PET-MAD-S 1.6 (machine-learned potential) run on La2Pt4Ga3Si in C222, neutral point defect v_{Ga} (5-fold site), 30-atom cell, from the pure elements finished: energy of formation = 2.0 eV
DFT (PBEsol) run on ordered PbS0.75Se0.25 in R-3m, neutral point defect Se_{S} (site 2 of 2), 32-atom cell, from the pure elements finished: energy of formation = 0.1 eV
HSE06 hybrid DFT run on Ag9BS6 in P1, neutral point defect B_{S} (site 3 of 6), 32-atom cell, from the pure elements (remark: doubtful: it includes the strain energy of another functional's geometry) finished: energy of formation = 3.6 eV
r²SCAN+rVV10 run on In4Ga2As5Sb in P1, neutral In vacancy (site 1 of 4), 24-atom cell, from the pure elements (remark: doubtful: it includes the strain energy of another functional's geometry) finished: energy of formation = 3.6 eV